Computed values

B-Ta2O5 [C2/c], Se on O's site, on the 8f site with 2 Ta neighbours at a mean 1.92 Å
functional: G0W0@r2SCAN + r2SCAN relaxation energies
remark: an unsure finite-size correction; the host's gap is unsure; not converged with the cell's size; not checked against measurements
(6+/4+) transition level above the valence band: 1.79 eV

monoclinic ZrO2 [P21/c], Ru on Zr's site, net spin 1 μB at charge -3 and 0 μB at charge -4, in a metastable form at charge -3
functional: DD-r2SCAN
remark: one charge is never the lowest (negative U)
(3−/4−) transition level above the valence band: 5.13 eV
(3−/4−) transition level below the conduction band: 0.88 eV

baddeleyite-type hafnium oxide, F$_{\mathrm{i}}$ center, N↑ − N↓ equivalent to 2 μB at q = +1 and 1 μB at q = 0, higher-lying local minimum at q = 0
functional: HISS
remark: the same atoms are lower as another defect; this method missed its lab check
(1+/0) donor level above the valence band: 1.11 eV
(1+/0) donor level below the conduction band: 5.47 eV

vacancy of Mo beside an adatom of H in free-standing monolayer 2H-MoTe$_2$
functional: r2SCAN+rVV10 with spin–orbit coupling
remark: the same atoms are lower as another defect; its spin or shape changed in this method; such values missed their lab check
(1+/0) donor level above the valence band: -0.07 eV
(1+/0) donor level below the conduction band: 1.10 eV
(+1/0) charge transition level relative to the vacuum level: -5.01 eV

ScAl$_7$N$_8$ [Cm], Sb$_{\mathrm{Al}}$ center, chemically ordered alloy, 2a site, 4 N neighbors, mean bond length 1.91 Å
functional: DD-RSH-CAM
remark: a charge may not be stable
(0/1−) acceptor level above the valence band: 4.83 eV
(0/1−) acceptor level below the conduction band: 1.19 eV
(1−/2−) double acceptor level above the valence band: 4.91 eV
(1−/2−) double acceptor level below the conduction band: 1.10 eV
(2−/4−) transition level above the valence band: 5.92 eV
(2−/4−) transition level below the conduction band: 0.10 eV

α-quartz SiO2 [P3221], interstitial Na
functional: hybrid DFT (HSE06)
remark: a lower state may be missing; the host's gap may be too narrow; this method missed its lab check
(1+/0) donor level above the valence band: 7.63 eV
(1+/0) donor level below the conduction band: 0.18 eV

carbon [Fd-3m], B$_{\mathrm{i}}$ center
functional: hybrid DFT (HSE06)
remark: a lower state may be missing; the guest may have taken a host atom's site; the host's gap may be too narrow; this method missed its lab check
(1+/0) donor level above the valence band: 1.31 eV
(1+/0) donor level below the conduction band: 3.99 eV
(0/1−) acceptor level above the valence band: 2.56 eV
(0/1−) acceptor level below the conduction band: 2.74 eV
(1−/2−) double acceptor level above the valence band: 4.98 eV
(1−/2−) double acceptor level below the conduction band: 0.32 eV

tellurium-I, As$_{\mathrm{i}}$ center
functional: DD-RSH-CAM
remark: an unsure finite-size correction; a lower state may be missing; spin-orbit coupling matters here, and is left out; a charge may not be stable; this method missed its lab check
(1+/0) donor level above the valence band: 0.27 eV
(1+/0) donor level below the conduction band: 0.17 eV
(0/1−) acceptor level above the valence band: 0.29 eV
(0/1−) acceptor level below the conduction band: 0.15 eV

HZO [Pc], Pt$_{\mathrm{Hf}}$ center, μ$_{tot}$(q = 0) = 0 μB, μ$_{tot}$(q = -1) = 1 μB
functional: hybrid DFT (HSE06)
(0/1−) acceptor level above the valence band: 2.89 eV
(0/1−) acceptor level below the conduction band: 2.73 eV

silicon-I, B$_{\mathrm{Si}}$–N$_{\mathrm{Si}}$, global-minimum configuration found for each charge state
functional: DFT (r2SCAN)
(0/1−) acceptor level above the valence band: 0.65 eV
pressure coefficient of ε(0/-1) − E$_V$: -11 meV/GPa
pressure coefficient of the (0/-1) transition level relative to the conduction band, as depth below the CBM: -7 meV/GPa

wurtzite beryllium oxide [P6$_3$mc], F$_{\mathrm{O}}$–H$_{\mathrm{i}}$, global-minimum configuration found for each charge state
functional: DD-r2SCAN
remark: not checked against measurements
(0/2−) transition level above the valence band: 9.98 eV
pressure coefficient of ε(0/-2) − E$_V$: 23 meV/GPa
pressure coefficient of the (0/-2) transition level relative to the conduction band, as depth below the CBM: 28 meV/GPa

V_Se–W_Se vacancy–substitution complex, coplanar, in isolated monolayer 2H-WSe$_2$
functional: hybrid DFT (HSE06)
remark: such values missed their lab check
(0/1−) acceptor level above the valence band: 1.59 eV
(0/1−) acceptor level below the conduction band: 0.48 eV
(0/-1) charge transition level relative to the vacuum level: -3.88 eV

Aurivillius-phase SrBi2Ta2O9 [Cmc21], Sb on Sr's site
functional: DD-RSH-CAM
(3+/1+) transition level above the valence band: 1.75 eV
(3+/1+) transition level below the conduction band: 2.72 eV

free-standing 2H-MoSe$_2$ monolayer with an B interstitial inside the layer
functional: dielectric-dependent range-separated hybrid r2SCAN
remark: such values missed their lab check
(1+/0) donor level above the valence band: 0.96 eV
(1+/0) donor level below the conduction band: 1.48 eV
(+1/0) charge transition level relative to the vacuum level: -5.03 eV
(0/1−) acceptor level above the valence band: 1.58 eV
(0/1−) acceptor level below the conduction band: 0.86 eV
(0/-1) charge transition level relative to the vacuum level: -4.41 eV

h-boron nitride [P6$_3$/mmc], W$_{\mathrm{B}}$ center
functional: hybrid DFT (HSE06)
remark: spin-orbit coupling matters here, and is left out; less sure for a partly filled d or f shell; the host's gap may be too narrow
(2+/1+) double donor level above the valence band: 0.97 eV
(2+/1+) double donor level below the conduction band: 4.55 eV
(1+/0) donor level above the valence band: 3.07 eV
(1+/0) donor level below the conduction band: 2.44 eV
(0/1−) acceptor level above the valence band: 3.79 eV
(0/1−) acceptor level below the conduction band: 1.73 eV

tetragonal lead titanate, N$_{\mathrm{O}}$ center, 2c Wyckoff site, 2 Ti neighbors, mean distance 1.97 Å
functional: r2SCAN with HSE06 band edges
remark: the host's gap is unsure; this method missed its lab check
(3+/2+) triple donor level above the valence band: 0.32 eV
(3+/2+) triple donor level below the conduction band: 2.74 eV
(2+/1−) transition level above the valence band: 0.70 eV
(2+/1−) transition level below the conduction band: 2.35 eV